DFT results

1. Pt-Au-Bi compound Pt6AuBi (No. 225): DFT-PBEsol Poisson's ratio (Hill average) 0.412, longitudinal speed of sound in a polycrystal 3.738 km/s, transverse speed of sound in a polycrystal 1.446 km/s, elastic Debye temperature 192.4 K
2. Mg5ZnTe6 (magnesium zinc telluride) (No. 162), -2% uniaxial strain along [0001]: DFT-r2SCAN energy relative to the unstrained cell 2.879 meV/atom, uniaxial stress, positive in tension -1.778 GPa
3. Mo-Co compound MoCo3 (No. 221): DFT-PBEsol lowest optical phonon at the zone centre (negative if imaginary) 174.6 cm⁻¹
4. Ba2HfSe4 (I4/mmm): DFT-PBEsol hole mass (harmonic mean over directions) 0.690 m_e, shear modulus (Hill average) 25.71 GPa, Young's modulus (Hill average) 66.53 GPa, elastic constant C11 113.8 GPa, elastic constant C12 21.92 GPa
5. Mg2ZnCdO4 (magnesium zinc cadmium oxide) (No. 82): SCAN+rVV10 energy of formation -2.19 eV/atom
6. Ca-Zr-Pt-Sn compound CaZrPt2Sn (No. 119): DFT-PBEsol lowest optical phonon at the zone centre (negative if imaginary) 80.72 cm⁻¹
7. Al2AsGa4Sb5 (No. 21): DFT-r2SCAN (remark: doubtful: the cell and its end members may not have kept one structure) energy of mixing from Ga2AlSb3 and Ga2AlAs3 in the F222 structure 15.18 meV/atom
8. GaInSSe (No. 186), +2.25% shear strain between [1-100] and [0001]: rVV10 lowest optical phonon at the zone centre (negative if imaginary) 16.52 cm⁻¹
9. α-AuF6O2, at 1 GPa: vdW-DF-C09 largest spin moment on one atom 0.510 μB
10. Li2Ag2TiSe4 (lithium silver titanium selenide) (No. 21): DFT-HSE06 (remark: doubtful) mean electron mass 0.92 m_e
11. AgCuS4SiZn (No. 82): SOGGA11 lowest optical phonon at the zone centre (negative if imaginary) 18.67 cm⁻¹
12. ordered CdS0.2Te0.8 (No. 119): DFT-PBEsol (remark: without LO-TO splitting) top optical phonon 231 cm-1
13. Nb2PtAl3 (P63/mmc): DFT (LDA) volume 15.1 Å³/atom
14. SnPtTe4 (P2/m): DFT-PBEsol volume 27.4 Å³/atom
15. Cl6Cs2FeNa double perovskite (No. 225), +0.75% shear strain between [001] and [110]: DFT-r2SCAN lowest optical phonon at the zone centre (negative if imaginary) 52.43 cm⁻¹
16. AsBaHMg (No. 129): PET-MAD-S 1.6 (machine-learned potential) (remark: without LO-TO splitting) top optical phonon 825 cm-1